Relaxed structures from a DFT study of a Ge vacancy near the interface of SiO2 on Si0.5Ge0.5(001) strained to Si

They can include metastable forms and reference structures, such as a clean host or a free molecule. Learned potentials proposed many of the starting structures, and made any amorphous part.

A periodic cell (Ge87H12O138Si178, charge -1, net moment 1 μB), relaxed in HSE06:
415
Lattice="10.8886 10.8886 0 -10.8886 10.8886 0 0.5626 0.159 30.5215" pbc="T T T"
O 2.893 8.181 0.07
O -2.527 2.638 0.199
O -8.009 8.163 0.184
O -2.518 13.544 0.31
Si 1.735 7.106 0.537
Si 3.945 9.326 0.619
Si -6.49 15.043 0.63
Si 1.713 17.966 0.625
Si -6.925 9.315 0.666
Si -9.554 12.132 0.725
Si 1.345 12.096 0.745
Si 4.44 15.042 0.655
Si -1.464 3.743 0.801
Si -1.695 9.074 0.815
Si -3.605 12.405 0.805
Si 7.294 12.41 0.767
Si -3.378 18.237 0.802
Si -1.738 20.005 0.781
Si -3.298 7.297 0.878
Si -1.444 14.66 0.882
Si 2.789 5.421 1.839
Si 2.836 16.285 1.896
Ge 0.193 8.144 2
Ge -5.226 8.196 1.966
Ge 5.613 8.23 1.956
Si 2.815 10.833 2.047
Si -8.073 10.882 2.032
Si -2.576 16.379 2.036
Ge 0.144 19.115 1.988
Si -2.473 5.425 2.08
Ge -5.191 13.678 2.06
Ge 5.748 13.67 2.074
Ge 0.118 2.678 2.164
Si -2.576 10.799 2.153
Si 8.302 10.84 2.155
Ge 0.124 13.506 2.192
Ge -6.659 6.761 3.338
Ge 4.167 6.778 3.313
Si 1.26 4.403 3.352
Si -9.395 9.555 3.447
Ge 4.228 12.262 3.374
Ge -6.759 12.368 3.396
Si 1.556 14.959 3.4
Si -3.824 4.129 3.513
Ge -0.724 6.364 3.463
Si -3.91 9.458 3.515
Si 1.511 9.486 3.465
Si 6.88 9.559 3.487
Si -3.887 15.04 3.485
Ge -1.171 17.681 3.455
Ge -1.249 12.149 3.589
Ge 9.634 12.217 3.579
Si 2.697 2.961 4.778
Ge -5.296 5.427 4.845
Si -2.378 7.993 4.794
Si 2.766 8.044 4.824
Si -8.005 8.178 4.758
Ge -5.34 10.896 4.844
Si 2.897 13.641 4.806
Ge -5.356 16.331 4.825
Si -2.588 19.088 4.806
Si -2.463 2.862 4.941
Ge 0.158 10.771 4.935
Ge 5.531 10.883 4.894
Si -2.573 13.649 4.864
Ge 0.19 16.276 4.852
Ge 0.151 21.727 4.927
Ge 1.262 6.509 6.1
Ge 1.519 1.443 6.23
Si 4.133 4.132 6.234
Si -1.039 4.325 6.192
Ge -3.857 6.792 6.239
Si -6.723 9.531 6.208
Si 4.112 9.458 6.207
Ge 1.556 12.243 6.228
Ge 7.004 12.302 6.244
Si 4.21 14.972 6.236
Ge -3.926 17.707 6.221
Ge 1.58 17.695 6.221
Si -1.244 9.429 6.282
Ge -3.93 12.27 6.25
Si -1.221 14.956 6.252
Si -1.275 20.395 6.264
Ge 0.117 2.818 7.648
Si -2.546 5.375 7.643
Si 2.799 5.455 7.637
Ge 0.185 8.099 7.63
Ge -5.29 8.217 7.603
Ge 5.559 8.209 7.633
Si -2.591 10.835 7.626
Si 2.848 10.827 7.635
Si -8.046 10.889 7.604
Ge -5.341 13.671 7.616
Si -2.585 16.296 7.612
Si 2.887 16.305 7.647
Ge 0.146 19.063 7.623
Si 8.296 10.873 7.656
Ge 0.16 13.619 7.653
Ge 5.598 13.656 7.655
Si -3.935 9.54 9.047
Si 1.511 9.494 9.033
Si 6.946 9.543 9.041
Ge 4.186 12.241 9.007
Ge -6.711 12.263 9.014
Si -3.92 14.976 9.025
Si 1.551 14.96 9.04
Ge -1.241 17.664 9.021
Ge 4.221 17.709 9.047
Si 1.515 20.431 9.013
Si 1.553 4.072 9.064
Ge -1.251 6.783 9.053
Ge 4.171 6.816 9.052
Ge -1.258 12.227 9.05
Ge 9.631 12.273 9.058
Si 6.994 14.974 9.061
Si -2.599 8.172 10.414
Si 8.293 8.171 10.39
Ge -5.331 10.899 10.433
Ge 5.559 10.893 10.445
Si -2.6 13.64 10.449
Si 2.886 13.627 10.44
Ge -5.294 16.308 10.443
Ge 0.152 16.275 10.434
Si 2.852 19.111 10.43
Ge 0.141 21.745 10.448
Si 2.881 2.744 10.459
Ge 0.148 5.387 10.454
Si 2.847 8.211 10.469
Ge 0.139 10.826 10.453
Si 8.294 13.644 10.49
Ge 5.614 16.308 10.461
Si -1.293 9.49 11.813
Si 9.6 9.493 11.793
Si -6.726 9.584 11.836
Si 4.165 9.582 11.85
Ge 1.559 12.231 11.837
Si 4.22 14.965 11.848
Ge 1.545 17.672 11.832
Si -1.229 4.076 11.879
Si 4.224 4.078 11.854
Ge -3.888 6.81 11.876
Ge 1.537 6.774 11.86
Ge -9.328 12.234 11.852
Ge -3.974 12.292 11.873
Ge 6.911 12.286 11.888
Si -1.236 14.96 11.851
Ge -3.889 17.694 11.853
Ge 0.173 2.723 13.249
Ge 0.064 8.124 13.213
Ge -5.322 8.249 13.185
Ge 5.575 8.242 13.184
Si -2.661 10.809 13.175
Si 8.23 10.799 13.173
Ge 0.17 13.614 13.23
Si 2.914 16.3 13.244
Ge 0.068 19.015 13.193
Si -2.547 5.415 13.29
Si 2.919 5.407 13.258
Si -8.023 10.886 13.321
Si 2.863 10.89 13.32
Si -2.548 16.301 13.27
Ge -5.336 13.687 13.367
Ge 5.546 13.688 13.371
Ge -1.277 12.145 14.499
Ge 9.609 12.138 14.502
Si 1.46 20.335 14.548
Si 1.591 4.061 14.637
Ge 4.262 6.856 14.623
Si 1.46 9.452 14.554
Si 1.585 14.954 14.622
Ge 4.255 17.746 14.619
Si -3.984 9.539 14.651
Si 6.911 9.532 14.651
Si -3.87 15.037 14.725
Si 7.014 15.035 14.733
Ge -1.251 17.672 14.741
Ge -1.254 6.785 14.761
Ge -6.724 12.287 14.821
Ge 4.159 12.287 14.825
Si 0.049 10.727 15.861
Si -2.518 13.551 15.949
Si 0.05 21.61 15.859
Si 2.8 8.174 15.97
Si 8.369 13.546 15.954
Si 2.797 19.062 15.971
Ge 0.247 5.378 16.067
Ge -5.075 5.719 16.109
Ge 5.82 5.716 16.11
Si -2.648 8.237 16.074
Si 8.251 8.233 16.07
Ge 0.246 16.271 16.057
Si 3.009 2.995 16.216
Ge -5.27 10.883 16.166
Ge 5.619 10.879 16.163
Si 3.001 13.887 16.209
O 1.082 0.874 16.588
O 1.072 11.765 16.605
Si -0.81 3.608 17.223
Si -0.815 14.507 17.218
Si 4.231 4.604 17.345
Si -1.464 9.752 17.347
Si 4.224 15.493 17.339
Si 1.827 6.573 17.377
Si -6.906 9.606 17.36
Si 3.987 9.6 17.361
Si 9.43 9.749 17.35
Si -3.573 12.058 17.402
Si 7.314 12.052 17.405
Si 1.825 17.463 17.375
Si 0.801 2.005 17.712
O 2.291 2.657 17.707
Si 0.792 12.906 17.719
O 2.282 13.559 17.702
Ge -3.956 7.182 17.778
Ge 6.946 7.178 17.777
O 3.07 5.638 17.897
O -2.472 10.94 17.895
O 8.415 10.932 17.895
O 3.064 16.525 17.896
H -7.816 10.564 18.043
H 3.08 10.559 18.048
H -1.239 4.012 18.574
O -5.87 14.864 18.624
H -1.246 14.919 18.565
O 5.014 14.855 18.612
O 1.099 7.198 18.692
O -0.899 8.95 18.664
O -4.077 12.907 18.702
O 6.807 12.899 18.707
O 1.099 18.085 18.692
O -0.899 19.837 18.67
Si -5.557 8.555 18.899
Si 5.344 8.552 18.897
O 0.328 1.231 19.052
O 0.322 12.148 19.067
O -3.346 4.474 19.41
Si -0.254 7.668 19.422
Si -4.565 14.293 19.374
Si 6.319 14.291 19.367
O -3.342 15.364 19.428
Si -0.251 18.557 19.429
O -1.295 6.416 19.467
O -1.29 17.304 19.48
Si -2.874 6.023 19.65
O -4.952 9.843 19.743
O 5.939 9.848 19.735
Si -2.87 16.913 19.659
O -6.141 7.537 20.054
O 4.778 7.531 20.059
Si 0.047 1.251 20.635
Si 0.04 12.147 20.65
O 0.166 8.153 20.906
O -5.041 13.986 20.871
O 5.843 14.002 20.868
O 0.175 19.044 20.911
O -1.547 12.085 21.021
O 9.348 12.08 21.005
O 0.681 2.617 21.183
O -3.134 6.309 21.241
Si -5.239 10.405 21.237
Si 5.652 10.413 21.228
O -10.174 10.79 21.247
O 0.707 10.789 21.243
O 0.675 13.504 21.218
O -3.131 17.208 21.248
O -6.234 11.672 21.297
O 4.661 11.682 21.288
O -7.621 13.855 21.528
O 3.265 13.86 21.536
Si -6.312 7.673 21.661
Si 4.59 7.678 21.663
Si -6.163 13.227 21.738
Si 4.726 13.236 21.737
O -3.838 10.895 21.848
O 7.055 10.897 21.837
O 1.611 4.974 21.914
Si 0.052 9.444 21.868
Si 0.059 20.335 21.873
O 3.069 7.271 22.015
O 1.605 15.859 21.954
O 3.059 18.156 22.029
Si 1.795 3.355 22.076
O -5.94 9.2 22.071
O 4.948 9.211 22.063
O -1.527 9.713 22.118
O 9.367 9.715 22.118
Si -2.284 11.14 22.123
Si 8.609 11.143 22.111
Si 1.797 14.24 22.104
O -5.343 6.68 22.477
O 5.558 6.701 22.5
Si -3.851 6.11 22.683
Si -3.842 17.001 22.692
Si 2.349 6.08 22.834
Si 2.347 16.971 22.864
O -3.892 15.442 23.144
O -3.892 4.558 23.157
O 0.788 9.161 23.266
O -5.656 13.409 23.265
O 5.235 13.414 23.263
O 0.791 20.054 23.274
O 1.529 2.835 23.577
O 3.487 5.248 23.625
O -2.137 11.822 23.57
O 8.753 11.836 23.553
O 1.55 13.71 23.604
O 3.487 16.148 23.66
O 1.356 6.703 23.935
O -3.146 6.967 23.862
O -3.123 17.831 23.881
O 1.36 17.603 23.964
Si -4.668 14.382 24.102
Si 6.219 14.382 24.108
H 1.969 3.249 24.324
H 1.991 14.128 24.349
Si 0.68 8.074 24.451
Si 0.686 18.979 24.469
O -0.848 7.756 24.774
O -0.841 18.662 24.797
O -3.659 13.447 24.942
O 7.226 13.44 24.943
Si -2.776 12.095 25.018
Si 8.113 12.089 25.004
Si 3.935 5.108 25.159
Si -2.286 7.224 25.207
O -5.542 15.229 25.166
O 5.345 15.22 25.18
Si 3.938 15.996 25.191
Si -2.27 18.104 25.228
O 7.214 10.797 25.433
O -3.683 10.814 25.46
O 2.756 4.203 25.814
O 4.07 6.56 25.83
O 1.387 8.646 25.764
O 2.756 15.095 25.85
O 1.395 19.562 25.778
O 4.084 17.445 25.871
O -2.149 5.818 26.011
O -1.542 12.343 26.029
O 9.347 12.331 26.015
O -2.108 16.706 26.042
O -2.924 8.369 26.167
O 7.963 8.357 26.18
O -5.436 8.833 26.236
O 5.453 8.823 26.208
Si -3.992 9.557 26.444
Si 6.894 9.55 26.426
H -8.029 10.626 26.421
H 2.844 10.613 26.391
O 0.794 2.666 26.676
O 0.8 13.542 26.715
Si -6.321 7.664 26.948
Si 4.565 7.655 26.915
Si 2.16 9.437 26.941
Si -8.722 9.454 26.963
Si -0.706 2.229 27.144
Si 2.069 3.549 27.123
Si -0.704 13.106 27.173
Si 2.068 14.438 27.157
O -1.498 3.614 27.469
Si -1.88 5.194 27.482
O 3.266 8.39 27.539
O -1.484 14.495 27.511
Si -1.869 16.076 27.516
O -7.626 8.398 27.565
O -7.709 13.505 27.826
O -3.954 10.166 27.949
O 6.917 10.172 27.925
O 3.181 13.514 27.866
O -5.538 15.039 27.922
O 5.337 15.073 27.938
O 5.438 6.832 28.012
O 1.661 4.749 28.106
O -0.648 6.036 28.142
O -5.445 6.859 28.055
O 1.1 9.931 28.059
O 1.651 15.636 28.14
O 1.107 20.838 28.083
O -0.654 16.916 28.211
O -3.239 5.38 28.33
O -5.463 12.344 28.286
O 5.451 12.379 28.266
O -3.243 16.257 28.339
O -0.541 12.029 28.38
O 10.362 12.062 28.363
Si -6.271 13.719 28.528
Si 4.629 13.74 28.543
Si -4.828 16.342 28.601
Si 6.07 16.36 28.62
Si 0.61 5.536 29.044
Si -4.698 11.117 29.03
Si 6.184 11.13 29.005
Si 0.156 10.737 29.097
Si 11.032 10.77 29.094
Si 0.613 16.412 29.098
O 9.931 9.754 29.721
O 1.437 6.727 29.751
O -0.915 9.704 29.75
O 5.098 10.254 29.819
O 1.448 17.592 29.819
O -5.763 10.215 29.852
H -3.094 18.149 29.892
H -2.952 7.123 29.974
O -3.61 11.791 30.004
O 7.275 11.765 29.995
O -0.006 4.495 30.096
O -6.451 14.046 30.1
O 4.473 14.049 30.122
H 2.5 2.277 30.245
O 5.78 5.388 30.199
O 0.014 15.366 30.157
O 5.812 16.281 30.222
H 2.546 13.15 30.305
O 0.998 11.231 30.373
O -9.931 11.254 30.395

A periodic cell (Ge87H12O138Si178, charge -2), relaxed in HSE06:
415
Lattice="10.8886 10.8886 0 -10.8886 10.8886 0 0.5626 0.159 30.5215" pbc="T T T"
O 2.96 8.227 0.079
O -7.942 8.094 0.177
O -2.488 13.531 0.295
O -2.471 2.802 0.384
Si 1.745 7.204 0.579
Si 3.995 9.378 0.634
Si -6.454 15.047 0.644
Si 1.751 17.935 0.626
Si -6.816 9.2 0.68
Si -9.457 11.96 0.684
Si 1.385 12.179 0.729
Si 4.48 15.063 0.655
Si -3.551 12.373 0.807
Si 7.355 12.507 0.812
Si -3.373 18.229 0.794
Si -1.73 19.987 0.76
Si -1.509 9.077 0.949
Si -1.433 14.655 0.882
Si -1.349 3.84 1.033
Si -2.989 7.221 1.24
Si 2.829 5.439 1.816
Si 2.854 16.263 1.909
Ge -5.11 8.11 2.003
Ge 5.638 8.237 1.959
Si -7.987 10.761 2.037
Si 2.852 10.911 2.023
Ge -5.16 13.639 2.042
Si -2.578 16.369 2.027
Ge 0.162 19.097 1.967
Ge 0.257 2.528 2.107
Si 8.324 10.835 2.124
Ge 5.808 13.759 2.108
Ge 0.202 7.954 2.201
Si -2.57 10.777 2.19
Ge 0.109 13.497 2.211
Si -2.065 5.494 2.632
Si 1.524 4.117 3.315
Ge 4.193 6.783 3.303
Ge -6.623 6.73 3.353
Si 1.519 9.542 3.38
Ge -6.692 12.285 3.372
Ge 4.26 12.328 3.365
Si 1.556 14.949 3.402
Ge -1.164 17.671 3.438
Si -9.366 9.499 3.452
Si 6.905 9.565 3.478
Ge 9.687 12.162 3.55
Si -3.885 15.025 3.475
Si -3.764 4.158 3.605
Si -3.958 9.507 3.572
Ge -1.264 12.151 3.61
Ge -0.213 5.465 4.365
Si -2.424 8.065 4.659
Si 2.843 8.184 4.73
Si 2.843 2.806 4.763
Si -7.983 8.138 4.772
Si 2.899 13.651 4.82
Ge -5.347 16.327 4.811
Si -2.576 19.08 4.795
Ge -5.281 5.431 4.905
Ge 0.159 10.758 4.923
Ge -5.36 10.895 4.854
Ge 5.517 10.876 4.86
Si 8.326 13.561 4.928
Si -2.582 13.654 4.876
Ge 0.189 16.27 4.851
Ge 0.173 21.675 4.923
Ge 1.309 6.796 5.953
Si -1.227 4.113 6.163
Si 4.149 4.111 6.207
Ge -3.861 6.91 6.197
Si -6.729 9.52 6.223
Si -1.366 9.477 6.213
Si 4.134 9.488 6.209
Ge 1.54 12.244 6.214
Ge -9.341 12.279 6.213
Ge -3.921 17.702 6.209
Ge 1.584 17.673 6.23
Ge 6.95 12.201 6.278
Ge -3.96 12.286 6.252
Si -1.227 14.959 6.255
Si 4.204 14.974 6.257
Si -1.266 20.367 6.269
Si 2.705 5.451 7.488
Ge 0.128 2.775 7.604
Si -2.6 5.409 7.575
Ge -5.314 8.211 7.63
Ge 0.084 8.175 7.56
Ge 5.56 8.204 7.616
Si 2.837 10.841 7.624
Si -8.053 10.859 7.621
Si -2.61 10.876 7.632
Ge -5.347 13.687 7.631
Si -2.589 16.297 7.615
Ge 0.151 19.041 7.632
Si 8.29 10.821 7.669
Ge 0.153 13.619 7.654
Ge 5.587 13.638 7.653
Si 2.879 16.296 7.673
Si 1.519 4.089 9.002
Ge -1.26 6.769 8.993
Ge 4.097 6.806 8.958
Si 1.475 9.499 8.988
Si -3.951 9.557 9.039
Ge 4.173 12.238 9.011
Ge -6.721 12.26 9.006
Ge 9.62 12.26 9.033
Si -3.93 14.987 9.032
Si 6.987 14.984 9.027
Ge -1.248 17.657 9.03
Si 1.503 20.416 9.029
Si 6.936 9.511 9.059
Ge -1.285 12.254 9.057
Si 1.537 14.953 9.051
Ge 4.197 17.716 9.068
Si 2.857 2.76 10.416
Ge 0.128 5.391 10.419
Ge 5.537 5.43 10.396
Si -2.605 8.167 10.375
Si 2.813 8.207 10.419
Si 8.283 8.153 10.404
Ge 0.117 10.831 10.43
Ge -5.343 10.903 10.435
Ge 5.547 10.883 10.44
Si 2.874 13.62 10.444
Ge 0.14 16.268 10.446
Ge 5.602 16.301 10.448
Ge 0.12 21.74 10.442
Si 8.285 13.647 10.459
Si -2.614 13.659 10.466
Si 2.831 19.104 10.455
Si 4.197 4.081 11.831
Ge 1.521 6.773 11.83
Si -1.307 9.483 11.79
Si 9.583 9.491 11.796
Si -6.739 9.589 11.837
Si 4.138 9.567 11.823
Ge -9.345 12.247 11.826
Ge 1.54 12.221 11.828
Si 4.213 14.962 11.842
Ge -3.934 17.684 11.835
Ge 1.525 17.668 11.848
Si -1.242 4.077 11.854
Ge -3.893 6.81 11.851
Ge -3.99 12.296 11.874
Ge 6.904 12.287 11.868
Si -1.252 14.966 11.865
Ge 0.158 2.728 13.232
Si 2.899 5.411 13.24
Ge 0.053 8.123 13.194
Ge -5.328 8.245 13.172
Ge 5.55 8.242 13.173
Si -2.674 10.802 13.16
Si 8.215 10.802 13.169
Ge 0.156 13.605 13.226
Si 2.906 16.294 13.242
Ge 0.049 19.016 13.2
Si -2.558 5.415 13.27
Si -8.041 10.897 13.307
Si 2.847 10.879 13.306
Si -2.582 16.303 13.265
Ge -5.36 13.693 13.355
Ge 5.537 13.681 13.359
Si 1.448 9.444 14.547
Ge -1.292 12.135 14.491
Ge 9.6 12.14 14.492
Si 1.447 20.343 14.542
Si 1.576 4.065 14.623
Ge 4.244 6.854 14.616
Si -3.995 9.536 14.642
Si 6.888 9.532 14.641
Si 1.575 14.946 14.614
Ge 4.248 17.745 14.61
Ge -1.265 6.784 14.743
Si -3.893 15.033 14.722
Si 7.004 15.034 14.716
Ge -1.282 17.675 14.736
Ge -6.744 12.29 14.815
Ge 4.147 12.28 14.81
Si 0.036 10.722 15.853
Si 10.924 10.723 15.856
Si -2.536 13.543 15.94
Si 8.356 13.548 15.941
Si 2.79 8.173 15.97
Ge 0.226 16.266 16.038
Si 2.787 19.063 15.958
Ge 0.235 5.383 16.055
Ge -5.084 5.715 16.1
Ge 5.803 5.716 16.109
Si -2.656 8.235 16.063
Si 8.224 8.232 16.068
Si 2.992 2.999 16.207
Ge -5.285 10.88 16.157
Ge 5.604 10.878 16.159
Si 2.992 13.882 16.199
O 1.061 0.867 16.605
O 1.062 11.76 16.593
Si -0.827 3.615 17.209
Si -0.828 14.501 17.206
Si 4.215 4.603 17.343
Si -1.476 9.75 17.341
Si 9.409 9.748 17.338
Si 4.213 15.49 17.33
Si 1.815 6.574 17.373
Si -6.915 9.596 17.358
Si 3.978 9.599 17.368
Si -3.589 12.054 17.397
Si 7.301 12.056 17.394
Si 1.808 17.459 17.355
Si 0.781 2.015 17.71
O 2.271 2.666 17.699
Si 0.783 12.902 17.706
O 2.273 13.554 17.693
Ge -3.959 7.176 17.769
Ge 6.926 7.175 17.782
O 3.054 5.636 17.898
O -2.487 10.935 17.89
O 8.402 10.937 17.889
O 3.049 16.522 17.879
H -7.823 10.552 18.047
H 3.068 10.559 18.05
H -1.256 4.02 18.559
O -5.887 14.858 18.622
H -1.258 14.914 18.553
O 4.999 14.86 18.613
O 1.089 7.2 18.689
O -0.913 8.949 18.661
O -4.093 12.902 18.7
O 6.793 12.904 18.695
O 1.078 18.078 18.672
O -0.918 19.833 18.657
Si -5.558 8.546 18.894
Si 5.335 8.552 18.908
O 0.309 1.266 19.063
O 0.317 12.143 19.055
O -3.358 4.474 19.411
Si -0.265 7.669 19.419
Si -4.581 14.289 19.371
Si 6.306 14.293 19.362
O -3.357 15.359 19.423
Si -0.268 18.553 19.413
O -1.302 6.413 19.465
O -1.308 17.301 19.478
Si -2.882 6.021 19.649
O -4.957 9.839 19.734
Si -2.886 16.907 19.666
O 5.949 9.837 19.751
O -6.12 7.524 20.059
O 4.766 7.532 20.071
Si 0.041 1.259 20.646
Si 0.04 12.141 20.638
O 0.153 8.152 20.904
O -5.052 13.99 20.872
O 5.836 13.996 20.864
O 0.166 19.041 20.892
O -1.546 12.082 21.007
O 9.345 12.085 21.027
O 0.683 2.609 21.221
O -3.131 6.306 21.242
Si -5.238 10.402 21.228
Si 5.663 10.403 21.243
O -10.177 10.786 21.228
O 0.706 10.783 21.232
O 0.68 13.495 21.209
O -6.232 11.668 21.29
O 4.67 11.67 21.294
O -3.135 17.183 21.262
O 3.267 13.836 21.548
O -7.623 13.842 21.56
Si -6.296 7.667 21.666
Si 4.589 7.674 21.678
Si -6.16 13.219 21.748
Si 4.733 13.223 21.742
O -3.836 10.891 21.833
O 1.618 4.968 21.932
Si 0.051 9.443 21.868
O 7.061 10.894 21.861
O 1.625 15.848 21.925
Si 0.06 20.33 21.856
O 3.07 7.266 22.035
O 3.074 18.146 22.025
Si 1.797 3.351 22.11
O -5.936 9.199 22.067
O 4.955 9.204 22.08
O -1.525 9.721 22.129
O 9.372 9.712 22.12
Si -2.285 11.147 22.117
Si 8.616 11.141 22.135
Si 1.797 14.231 22.098
O -5.325 6.689 22.498
O 5.557 6.693 22.509
Si -3.835 6.104 22.692
Si -3.845 16.994 22.712
Si 2.355 16.957 22.848
Si 2.348 6.077 22.856
O -3.886 4.547 23.15
O -3.91 15.442 23.184
O 0.81 20.045 23.245
O 0.795 9.161 23.261
O -5.639 13.386 23.27
O 5.25 13.401 23.265
O 1.531 2.845 23.616
O 8.776 11.825 23.579
O -2.148 11.852 23.552
O 1.532 13.722 23.603
O 3.473 5.247 23.665
O 3.486 16.139 23.658
O 1.337 6.701 23.936
O -3.11 6.938 23.873
O 1.339 17.58 23.925
O -3.122 17.836 23.891
Si -4.682 14.368 24.131
Si 6.231 14.375 24.11
H 1.973 14.136 24.349
H 1.925 3.293 24.368
Si 0.696 18.967 24.438
Si 0.691 8.085 24.457
O -0.838 7.787 24.797
O -0.834 18.683 24.777
O 7.243 13.441 24.945
Si -2.762 12.1 25.018
Si 8.142 12.099 25.032
O -3.663 13.443 24.97
Si 3.931 5.134 25.2
Si -2.262 7.214 25.227
O -5.585 15.185 25.193
O 5.351 15.215 25.174
Si 3.944 15.992 25.191
Si -2.252 18.111 25.231
O -3.652 10.803 25.448
O 7.253 10.806 25.469
O 1.436 8.65 25.748
O 1.444 19.532 25.727
O 4.157 6.602 25.812
O 2.717 4.33 25.915
O 2.766 15.088 25.851
O 4.096 17.443 25.862
O -2.098 5.817 26.038
O -1.509 12.35 26.001
O 9.372 12.366 26.041
O -2.068 16.708 26.029
O -2.927 8.352 26.173
O 7.994 8.358 26.198
O -5.431 8.844 26.216
O 5.497 8.863 26.303
Si -3.98 9.554 26.439
H -8.031 10.624 26.404
H 2.869 10.605 26.441
Si 6.951 9.569 26.484
O 0.809 2.702 26.715
O 0.847 13.503 26.74
Si -6.307 7.671 26.934
Si -8.717 9.439 26.929
Si 4.607 7.663 26.952
Si 2.177 9.421 26.962
Si -0.686 2.25 27.188
Si 2.077 3.581 27.203
Si -0.675 13.085 27.171
Si 2.108 14.415 27.171
O -1.487 3.624 27.535
Si -1.833 5.217 27.527
O -7.616 8.4 27.549
O -1.44 14.49 27.49
Si -1.823 16.071 27.503
O 3.282 8.369 27.553
O -7.662 13.512 27.799
O -3.937 10.166 27.938
O 3.254 13.522 27.864
O -5.47 15.012 27.937
O 5.406 15.093 27.935
O 5.464 6.808 28.035
O -5.42 6.878 28.037
O 1.079 9.888 28.049
O 7.033 10.211 27.972
O 1.061 20.799 28.004
O -0.579 6.041 28.154
O 5.523 12.392 28.242
O 1.685 15.607 28.155
O -0.604 16.909 28.189
O 1.66 4.672 28.298
O -5.462 12.318 28.338
O -3.194 16.26 28.324
O -0.494 1.175 28.392
O -3.194 5.452 28.363
O -0.556 11.992 28.361
Si -6.244 13.715 28.547
Si 4.705 13.752 28.537
Si -4.781 5.506 28.628
Si -4.776 16.323 28.615
Si 6.29 11.194 29.032
Si 0.636 5.598 29.148
Si 0.19 10.737 29.109
Si 11.038 10.722 29.068
Si -4.666 11.092 29.052
Si 0.645 16.399 29.1
O 1.504 6.814 29.747
O 9.917 9.728 29.691
O 1.486 17.577 29.811
O -0.835 9.736 29.863
O -5.695 10.154 29.874
O 5.229 10.31 29.868
H -3.092 18.153 29.882
O -3.564 11.77 30.001
O 7.369 11.925 29.978
O 4.572 14.042 30.12
O -6.466 14.083 30.102
H -8.267 12.956 30.19
O 0.024 15.37 30.158
O -5.026 16.251 30.213
O 5.813 16.328 30.219
O -0.047 4.719 30.294
O 1.138 11.338 30.251
O -9.867 11.109 30.359
H 2.555 13.352 30.387
H -2.572 6.664 30.463
